{"compound": "Cu3BrI2", "space_group": "Imm2", "method": "GGA-PBEsol", "computed electronic band gap [eV]": 0.89}
{"compound": "Cs3RhF6", "space_group": "R-3", "method": "TM", "remark": "doubtful: it includes the strain energy of another functional's geometry", "formation enthalpy [eV atom⁻¹]": -2.46}
{"compound": "Mn4GaTl", "space_group": "Cmmm", "method": "GGA-PBEsol", "computed electronic band gap [eV]": 0.00}
{"compound": "RhNi3Al4", "space_group": "P4/mmm", "method": "rVV10", "density of states within about 0.2 eV of the Fermi energy [states/eV per atom]": 0.523}
{"compound": "CdZn5S5Se", "space_group": "P3m1", "method": "Stillinger-Weber (force field)", "Voigt–Reuss–Hill shear modulus [GPa]": 31.94, "aggregate Young's modulus Y (VRH) [GPa]": 84.70, "elastic constant C11 [GPa]": 124.6, "elastic constant C12 [GPa]": 57.67, "elastic constant C13 [GPa]": 57.66, "elastic constant C33 [GPa]": 134.9}
{"compound": "BaTlO6I", "space_group": "P312", "method": "r²SCAN", "Voigt–Reuss–Hill shear modulus [GPa]": 29.51, "aggregate Young's modulus Y (VRH) [GPa]": 78.77, "elastic constant C11 [GPa]": 156.5, "elastic constant C12 [GPa]": 96.62, "elastic constant C13 [GPa]": 47.12}
{"compound": "Ga2AlP3", "space_group": "Cm", "system": "Cm ordered phase, 44% dissimilar pairs", "method": "PBEsol+D3(BJ)", "mean atomic volume [Å³ per atom]": 20.1}
{"compound": "CH6N3O4Re", "space_group": "P-1", "method": "rVV10", "median photon energy hν for optical transitions [eV]": 7.307}
{"compound": "Mn5Co6Ge", "space_group": "Immm", "system": "-1% axial strain in the [001] direction", "method": "GGA-PBEsol", "mean atomic volume [Å³ per atom]": 11.1}
{"compound": "double perovskite Ba2YSbO6", "system": "applied [110]–[001] shear of +2.25%", "method": "PET-OMAD-S (machine-learned potential)", "strain energy Es [meV per atom]": 1.609, "tangential stress [GPa]": 1.539}
{"compound": "AuInSTe", "space_group": "R3m", "method": "rSCAN", "remark": "doubtful", "mean Fermi speed [10⁵ m/s]": 3.836}
{"compound": "SrCa3S4", "space_group": "Cmmm", "method": "GGA-PBEsol", "computed electronic band gap [eV]": 2.17}
{"compound": "RuNi2Ga", "space_group": "P4/mmm", "method": "LDA", "compression modulus [GPa]": 247}
{"compound": "Mg2SnSiN4", "space_group": "Aem2", "method": "DD-PBE0", "computed electronic band gap [eV]": 2.99}
{"compound": "orthorhombic CsPbBr3", "space_group": "Pnma", "system": "-0.5% biaxial strain in the (010) plane", "method": "r²SCAN", "CBM effective mass [m0]": 0.71}
{"compound": "simple cubic BaBiO3", "method": "GGA-PBEsol", "power reflection coefficient at 589 nm [%]": 7.099, "real part of the complex refractive index at 589 nm": 1.697, "extinction coefficient k at 589 nm": 0.180, "real part of the complex refractive index at 193 nm": 2.298, "extinction coefficient k at 193 nm": 1.376}